Computed values

* V5RhSi2 (P-4m2), Cu substituting for Rh, 1 in 4: r²SCAN a 4.636 angstrom, cell parameter along the c axis 4.736 angstrom, average distance from the dopant site to its 14 nearest neighbors 2.716 angstrom, change in average atomic volume -0.185 %
* MgAu5Al (P4/mmm), neutral Mg vacancy, 28-atom cell: GGA-PBEsol density of states within about 0.4 eV of the Fermi energy 0.318 states/eV per atom
* CaZnSn (F-43m): HSE06 (remark: doubtful: it includes the strain energy of another functional's geometry) ΔEf -0.5 eV/atom
* hafnium rhodium nickel boride Hf₃Rh₃Ni₂B (#189), B_Ni⁰, supercell of 27 atoms: GGA-PBEsol density of states within about 0.4 eV of the Fermi energy 0.418 states/eV per atom
* ThOI₂ (#160), two-dimensional (2D) nanosheet, 2 layers thick: HSE12 ionization energy 6.6 eV
* barium copper silicide BaCu₂Si (#59), (1 0 0) face, 4.2 Å thick film: r²SCAN+SOC electron work function 2.9 eV
* GaIn2N3 (Imm2): SOGGA11 (remark: doubtful: the gap is so narrow that the bands may be inverted) effective mass of electrons 0.05 m₀
* Ta₁₃Nb₃ intermetallic (#38): N12 density of states within about 0.4 eV of the Fermi energy 1.330 states/eV per atom